compound  space group  system  method  result
ScTi2RuN  I4/mcm, #140  -  SevenNet-0 (machine-learned potential)  lowest ω_opt(Γ) (< 0 if imaginary) -51.88 cm⁻¹
VPt2S6  C2/m, #12  at the lattice parameters of SnPt2S6  rVV10  lowest ω_opt(Γ) (< 0 if imaginary) -133.0 cm⁻¹
YSc2GaN4  Pm  -  r²SCAN  lowest ω_opt(Γ) (< 0 if imaginary) 91.90 cm⁻¹
HfZr2TiO8  P-42m, #111  -  r²SCAN  lowest ω_opt(Γ) (< 0 if imaginary) 116.7 cm⁻¹; direction-averaged optical dielectric constant 5.241; directionally averaged long-wavelength refractive index 2.289; extraordinary minus ordinary refractive index -0.005